Calculated properties

LiCsGeF₆ (space group P312) | AK13 | m_e*: 2.04 m_0
calcium metaniobate (space group C2/m) | r²SCAN+D3(BJ)-ATM | m_e*: 1.22 m_0
BaMgPH (space group P3m1) | optB88-vdW | m_e*: 0.38 m_0
In₄MgCaO₈ (space group Pm) | r2SCAN meta-GGA | m_e*: 0.29 m_0
Sr2Pb4Te5S (space group C2/m) | mBEEF (remark: doubtful) | m_e*: 0.18 m_0
InGaAlN3 (space group Pmm2) | r2SCAN meta-GGA | m_e*: 0.18 m_0
Be₃Cd₂STe₄ (space group R3m) | r2SCAN meta-GGA | m_e*: 0.23 m_0
ZrAg₃F₇ (space group Cm) | r2SCAN meta-GGA | m_e*: 0.69 m_0
Ga₃InP₂Sb₂ (space group C2) | r2SCAN meta-GGA | m_e*: 0.07 m_0
GaInAg₂O₄ (space group Pmma) | DFT (PBEsol) | m_e*: 0.30 m_0
SnZr₂S₃Se₃ (space group P3m1) | r2SCAN meta-GGA | m_e*: 0.47 m_0
Mg₂SiGeSe₆ (space group R3) | r2SCAN meta-GGA | m_e*: 0.36 m_0